compound, space group, case, theory, remark, result
orthorhombic Sc2Pd2HgAu, "Amm2, #38", -, WC, -, calculated band gap 0.00 eV
tetragonal ordered Hf0.5Ti0.5Au, "P4mm, #99", -, PBEsol, -, density of states within about 0.2 eV of the Fermi level 0.515 states/eV per atom; mean Fermi velocity 4.385 10⁵ m/s
cubic NaSrIrH6, "F-43m, #216", -, PBEsol, -, lowest optical phonon at the zone centre (negative if imaginary) 133.7 cm⁻¹; mean electronic relative permittivity 3.842; long-wavelength refractive index (mean over directions) 1.960; birefringence (extraordinary less ordinary index) 0.000
hexagonal Co6ZnGaPb4, "P6/mmm, #191", -, PBEsol+SOC, doubtful, magnetic moment 0.31 μB per atom
monoclinic InCu2Bi, "Pm, #6", at 8 gigapascals, AM05, -, density of states within about 0.2 eV of the Fermi level 0.330 states/eV per atom; mean Fermi velocity 10.48 10⁵ m/s
trigonal Ac2NOCl, "P3m1, #156", -, r²SCAN, -, static dielectric constant 11.9
orthorhombic MnCo, "Pmma, #51", -, r²SCAN, without LO-TO splitting, highest zone-center phonon 322 cm⁻¹
cubic ordered Al0.75In0.25N, "P-43m, #215", -, revM06, doubtful: it includes the strain energy of another functional's geometry, energy of mixing from AlN and InN in the F-43m structure 63.22 meV/atom
monoclinic SrGa4Se7, "C2/c, #15", -, LDA, doubtful: it includes the strain energy of another functional's geometry, formation energy -0.74 eV per atom
Sr2MnSnO6, I4/m, +1.2% biaxial strain in the (001) plane, PET-OMat-S (machine-learned potential), without LO-TO splitting, highest zone-center phonon 686 cm⁻¹
beta-Ti3Au, "Pm-3n, #223", -, LAK, -, formation energy -0.30 eV per atom
rhombohedral CaZrO3, "R-3c, #167", -, HSE06, -, calculated smallest direct gap 5.527 eV